{"compound": "LaLu₃S₈", "space_group": "P1", "method": "PBEsol", "formation energy [eV/atom]": -1.75}
{"compound": "ordered MgMnSe₀.₅Te₁.₅", "space_group": "P4̄m2", "method": "HLE16", "remark": "not the ground state", "magnetic moment [μB/atom]": 1.25}
{"compound": "SrAuSn", "space_group": "P63/mmc", "system": "on the lattice of BaAuSn", "method": "HSE06", "calculated band gap [eV]": 0.00}
{"compound": "Cd₃Hg₃Se₂Te₃S", "space_group": "Cm", "method": "HSE06", "calculated band gap [eV]": 0.60}
{"compound": "VSTe", "space_group": "P3m1", "method": "HISS", "largest spin moment on one atom [μB]": 1.772}
{"compound": "TiSTe", "space_group": "P3̄m1", "method": "rVV10", "volume [Å³/atom]": 23.3}
{"compound": "ordered Ba₀.₅Ca₀.₅AuBi", "space_group": "P3̄m1", "system": "on the lattice of BaCaAu2Sb2", "method": "HSE06", "lowest optical phonon at the zone centre (negative if imaginary) [cm⁻¹]": 32.41}
{"compound": "TaPt", "space_group": "P4/mmm", "method": "TPSS", "formation energy [eV/atom]": -0.63}
{"compound": "CdSc2SeTe3", "space_group": "P1", "method": "HSE06", "formation energy [eV/atom]": -1.08}
{"compound": "CaNiSn", "space_group": "P4/nmm", "method": "r2SCAN", "remark": "without LO-TO splitting", "highest zone-center phonon [cm-1]": 200}
{"compound": "Mn₂CoZn", "space_group": "P4mm", "system": "at 2.5 GPa", "method": "PBEsol", "remark": "doubtful", "magnetic moment [μB/atom]": 0.36}
{"compound": "Pb₄CdSe₂Te₃", "space_group": "R3m", "method": "HSE06", "calculated band gap [eV]": 0.85}